DFT results

| formula | space group | system | functional | remark | result |
|---|---|---|---|---|---|
| tetragonal CoPtP | P4/nmm, No. 129 | - | DFT (r2SCAN) | - | ρ_calc 12.58 g/cm³; formation energy ΔEcp relative to the most competing phases 50 meV atom⁻¹; atomization energy per atom 5.02 eV atom⁻¹; D(EF) 0.24 per eV per atom |
| rhombohedral Ca6MgO7 | R-3, No. 148 | - | DFT (r2SCAN) | - | ρ_calc 3.39 g/cm³; formation energy ΔEcp relative to the most competing phases 49 meV atom⁻¹; atomization energy per atom 5.57 eV atom⁻¹ |
| trigonal TiNb2S6 | P-3m1, No. 164 | - | DFT (LDA) | - | bulk modulus B0 60 GPa |
| monoclinic Li4CaMg2Si2N6 | C2/m, No. 12 | - | hybrid DFT (HSE06) | - | computed band gap 4.53 eV |
| MgMo3S4 | P-1 | - | r²SCAN+rVV10 | - | computed band gap 1.51 eV |
| trigonal MnAu3Sn4 | P-3m1, No. 164 | pH: 0 | DFT (r2SCAN) | - | r²SCAN electrosorption potential of OH -0.66 V; OH electrosorption valency γ (r²SCAN meta-GGA) -1.4 |
| Ca2Os3Zn | P63/mmc | - | DFT (LDA) | - | shear modulus 50 GPa; Young's modulus 137 GPa |
| monoclinic Sc15Hf6Hg4Cd2B36 | C2/m, No. 12 | - | DFT (r2SCAN) | - | ΔEf -0.86 eV atom⁻¹ |
| monoclinic LiAg3Te2 | P21/c, No. 14 | (101)-oriented surface | DFT (r2SCAN) | - | surface energy 0.09 J/m² |
| Ni2Pd4AgAu3 | P4mm | - | r²SCAN+rVV10 | the magnetic order is undecided | total magnetic moment per atom 0.20 μB/atom |
| tetragonal BaScSi | P4/nmm, No. 129 | - | r²SCAN+rVV10 | - | shear modulus 19 GPa; Young's modulus 50 GPa |
| Y2C electride | R-3m | - | r²SCAN+rVV10 | - | maximum magnetic moment on an individual atom 0.02 μB; saturation magnetization 0.05 T; abs((N_↑ − N_↓)/(N_↑ + N_↓)) at EF 6 % |
| trigonal TlCu14In7Ga6O28 | P-3, No. 147 | - | r²SCANh | - | mean atomic volume 12.5 Å³ per atom |
| cubic Mg32OTe31 | P-43m, No. 215 | - | r²SCAN+rVV10 | - | ρ_calc 3.81 g/cm³; formation energy ΔEcp relative to the most competing phases 31 meV atom⁻¹; atomization energy per atom 3.23 eV atom⁻¹ |
| trigonal gallium vanadate | P3121, No. 152 | - | r²SCAN+U | - | bulk modulus B0 16 GPa |
| trigonal U4Zr5C9 | P-31m, No. 162 | (2-1-13)-oriented surface | DFT (r2SCAN) | - | surface energy 1.81 J/m² |
| monoclinic SrPtSiO5 | C2/c, No. 15 | - | DFT (r2SCAN) | - | ΔEf -2.20 eV atom⁻¹ |
| rhombohedral CaNi4O8 | R-3m, No. 166 | - | r²SCAN+U | - | bulk modulus B0 107 GPa |
| trigonal germanium arsenide | P-3m1, No. 164 | (0001)-oriented surface | DFT (r2SCAN) | - | surface energy 0.20 J/m² |
| La2YThN4 | Imma | - | DFT (r2SCAN) | - | total magnetic moment per atom 0.00 μB/atom |
| tetragonal KTi3ON3 | P4/nmm, No. 129 | - | DFT (r2SCAN) | - | ΔEf -1.90 eV atom⁻¹ |
| orthorhombic HfFeAl | Imma, No. 74 | - | r²SCAN, from the Fermi surface | - | ⟨ωp⟩ 3.90 eV |
| tetragonal Tc9Al8Ge10 | I4mm, No. 107 | - | DFT (r2SCAN) | - | mean atomic volume 14.2 Å³ per atom |
| BaZn15S16 | Pm | - | r²SCANh | - | total magnetic moment per atom 0.00 μB/atom |
| Co2(SeO3)(TeO3) | R3 | - | r²SCAN+U+rVV10 | - | ΔEf -1.14 eV atom⁻¹ |
| cubic Ru2HfGe | Fm-3m, No. 225 | - | hybrid DFT (HSE06) | - | computed band gap 0.52 eV |
| Rb4MgF6 | R-3c | - | r²SCAN+rVV10 | - | shear modulus 19 GPa; Young's modulus 48 GPa |
| Ta3W2PdSb | I4/mmm | - | DFT (r2SCAN) | - | total magnetic moment per atom 0.00 μB/atom |
| orthorhombic Na3InSb2 | Ibam, No. 72 | - | r²SCAN+rVV10 | - | bulk modulus B0 22 GPa |
| monoclinic ordered In16AsTe7.5S15.5 | Cm, No. 8 | no spin | HSEsol | - | computed band gap 1.48 eV |
| cubic LiAuAl | F-43m, No. 216 | (110)-oriented surface | DFT (r2SCAN) | perhaps lowered by a distortion | surface energy 0.59 J/m² |
| Zr3CoSi3 | Cmcm | - | DFT (r2SCAN) | - | average energy of a set of vacancies 2.74 eV |